Computed values

crystal  symmetry  system  functional  remark  substitution energy E_sub [eV]
Pt6GaBi  P4/mmm  Zn substituting for Ga, 1 in 4  MACE-MPA-0 (machine-learned potential)  -  0.30
ZnCdSSe  P3m1, no. 156  aluminum atom occupying a cadmium lattice site (next to 1 S and 3 Se), 1/8 substitution  DFT (PBE)  -  0.01
stishovite (SiO2)  P42/mnm  N substituting for O, 1 in 16  DFT-LDA  -  4.92
LaB₆ (lanthanum hexaboride)  Pm-3m, no. 221  aluminum atom occupying a boron lattice site, 1/24 substitution  r2SCAN+rVV10  doubtful: it includes the strain energy of another functional's geometry  3.83
Ge₄Si₃C  R3m, no. 160  gallium atom occupying a silicon lattice site (site 1 of 3), 1/12 substitution  PET-OMAD-S (machine-learned potential)  -  -0.74
TiAu4  C2/m  Cu substituting for Au, 1 in 24  SevenNet-0 (machine-learned potential)  -  0.05
wurtzite CdSe  P63mc  As substituting for Se, 1 in 18  DFT (r2SCAN)  doubtful: it includes the strain energy of another functional's geometry  2.29
TiSi₂C₃  P3m1, no. 156  tantalum atom occupying a titanium lattice site (site 1 of 2), 1/8 substitution  PET-OMat-S (machine-learned potential)  -  0.39
GeSi₅  I-4m2, no. 119  phosphorus atom occupying a silicon lattice site (site 1 of 3), 1/25 substitution  DFT (PBE)  doubtful: it includes the strain energy of another functional's geometry  0.36
MoTiS₄  P-6m2, no. 187  arsenic atom occupying a sulfur lattice site (next to 3 Mo), 1/16 substitution  rev-vdW-DF2  doubtful: it includes the strain energy of another functional's geometry  1.98
BaTiO₃ (barium titanate)  Cmm2, no. 35  chlorine atom occupying an oxygen lattice site (6-fold site), biaxial ε∥ = +2.4% on (110), doping level 1/18  DFT (r2SCAN)  doubtful: it includes the strain energy of another functional's geometry  3.11
hexagonal tungsten disilicide  P6₂22, no. 180  manganese atom occupying a tungsten lattice site, 1/9 substitution  DFT (PBEsol)  -  0.38
Si₂N₂O (disilicon dinitride oxide)  Cmc2₁, no. 36  chlorine atom occupying an oxygen lattice site, 1/6 substitution  DFT (PBE)  doubtful: it includes the strain energy of another functional's geometry  6.16
PtIrSi₂  Pmn2₁, no. 31  germanium atom occupying a silicon lattice site (site 1 of 2), 1/16 substitution  DFT (PBE)  -  0.66
Nb₃Ga₃N₈  Pm, no. 6  tin atom occupying a gallium lattice site (site 2 of 3), 1/6 substitution  PW91  doubtful: it includes the strain energy of another functional's geometry  1.79
ordered GaSe₀.₅S₀.₅  P-6m2, no. 187  tin atom occupying a gallium lattice site (next to 1 Ga and 3 Se), 1/16 substitution  PET-OMat-S+D3(BJ) (machine-learned potential)  -  0.92
CsAg4Se3  P4/mmm  Cl substituting for Se (4-fold site), 1 in 12  SevenNet-0 (machine-learned potential)  -  -1.39
Al₆Zn  R-3m, no. 166  iron atom occupying an aluminum lattice site (site 1 of 3), 1/24 substitution  PET-OMat-S (machine-learned potential)  -  -0.20
LiZnN  F-43m  Hg substituting for Li, 1 in 16  PET-OMAD-S (machine-learned potential)  -  4.84
InSc₂N₃  P-3m1, no. 164  mercury atom occupying an indium lattice site, +3% equibiaxial strain in (0001) ∥ cubic {111}, replacing 1 in every 4  DFT (PBEsol)  doubtful: it includes the strain energy of another functional's geometry  3.09
RuPtAl2  Fm-3m  Au substituting for Pt, 1 in 8  LAK  doubtful: it includes the strain energy of another functional's geometry  2.60
W2MoS6  P1  V substituting for Mo, 1 in 4  r2SCAN+rVV10  doubtful: it includes the strain energy of another functional's geometry  -0.06
Al₂Ru₃Y  P6/mmm, no. 191  antimony atom occupying an aluminum lattice site, 1/12 substitution  DFT (PBE)  doubtful: it includes the strain energy of another functional's geometry  1.06
ZnLaSbS  P4/nmm, no. 129  zirconium atom occupying a lanthanum lattice site, 1/8 substitution  AM05  doubtful: it includes the strain energy of another functional's geometry  1.77
4H-silicon carbide  -  aluminum atom occupying a silicon lattice site (site 2 of 2), 1/16 substitution  PET-MAD-S 1.6 (machine-learned potential)  -  1.17
MgCu2-type Rh₂Ba  -  rubidium atom occupying a barium lattice site, 1/8 substitution  DFT (r2SCAN)  -  2.38
Mo2S2SeTe  P3m1  P substituting for Te, 1 in 4  SevenNet-l3i5 (machine-learned potential)  doubtful: it includes the strain energy of another functional's geometry  -0.50
AlGaO₃  P-1, no. 2  lead atom occupying an aluminum lattice site, 1/6 substitution  DFT (PBEsol)  -  7.08
AlYIn₂N₄  Pm, no. 6  zinc atom occupying an yttrium lattice site, 1/4 substitution  MACE-MPA-0 (machine-learned potential)  -  3.18
Ti2CSn MAX phase  P63/mmc  Sb substituting for Sn, under +1.6% of biaxial strain in the (0001) plane (on the ordered crystal's own axes), 1 in 8  optB86b-vdW  doubtful: it includes the strain energy of another functional's geometry  0.14
SnSiO4  Cmmm  Cl substituting for O (3-fold site), 1 in 16  DFT (r2SCAN)  doubtful: it includes the strain energy of another functional's geometry  7.04
InGa3Se2S2  P3m1  Cl substituting for S (next to 3 In), 1 in 8  PBE+D3(BJ)  -  0.66